Simulation summary

As16 Pd5 Pt3 [R-3] / r2SCAN meta-GGA / computed energy band gap 0.00 eV
Mo2 Na1 O12 P3 [R-3c] / r2SCAN+rVV10 / computed energy band gap 0.42 eV
CsYO2 [P63/mmc] / HSE06 hybrid DFT / computed energy band gap 4.22 eV
Lu2 Mg3 O6 [Cmc21] / r2SCAN meta-GGA / computed energy band gap 4.20 eV
Ge12 N14 O3 [Cm] / r2SCAN+rVV10 / computed energy band gap 2.64 eV
O20 Sr5 Ta6 [Cm] / HSE06 hybrid DFT / computed energy band gap 3.92 eV
In1 La1 Se2 [R-3m] / HSE06 hybrid DFT / computed energy band gap 1.43 eV
Bi1 In1 Sn6 Te8 [Fm-3m] / r2SCAN+rVV10 / computed energy band gap 0.00 eV
magnesium telluride [Pnma] / HSE06 hybrid DFT / computed energy band gap 2.93 eV; vs experiment: MgTe (phase not stated): band gap 3.5 eV (approximate)
Li3 Pd4 Sc3 Te14 [P3m1] / r2SCAN+rVV10 / computed energy band gap 0.00 eV
Ag2 Hg1 I2 S1 [Cmc21] / r2SCAN+rVV10 / computed energy band gap 1.72 eV
Cd3(SH)S2Cl [Pm] / HSE06 hybrid DFT / computed energy band gap 2.74 eV
I2 S1 Zn2 [P-3m1] / r2SCAN+rVV10 / computed energy band gap 0.00 eV
Mg3Sb2 [P31m] / DFT (PBEsol) / computed energy band gap 0.62 eV; vs experiment: Mg3Sb2 (α, P-3m1): band gap 0.82 eV (298 K)
Be7HgPo6Te2 [C2] / HSE06 hybrid DFT / computed energy band gap 2.09 eV
C33 Si31 [P-43m] / HSE06 hybrid DFT / computed energy band gap 2.21 eV
CuAu-I ordered InGaAs2 [P-4m2] / DD-r2SCANH with spin-orbit coupling / computed energy band gap 0.60 eV; vs experiment: Ga0.5In0.5As (alloy): band gap 0.8 eV (polycrystal, 100 K, direct, n = 5e16 to 2.5e18 cm-3, photoconductivity)
Ga1 Ge1 Ru2 [P4/mmm] / r2SCAN meta-GGA / computed energy band gap 0.00 eV
magnesium zirconate [R3c] / HSE06 hybrid DFT / computed energy band gap 6.46 eV
CsSc10Hf4S24 [P2/m] / r2SCAN+rVV10 / computed energy band gap 0.00 eV
CaB2C2 [I4/mcm] / HSE06 hybrid DFT / computed energy band gap 0.99 eV
As1 Ga1 S1 Se1 Zr2 [P-4m2] / r2SCAN meta-GGA / computed energy band gap 0.00 eV
Ba2 O7 Sr1 Ti2 [I4/mmm] / HSE06 hybrid DFT / computed energy band gap 3.45 eV
Ag1 Al17 O32 Zn6 [P-42m] / G0W0 with spin-orbit coupling / computed energy band gap 5.14 eV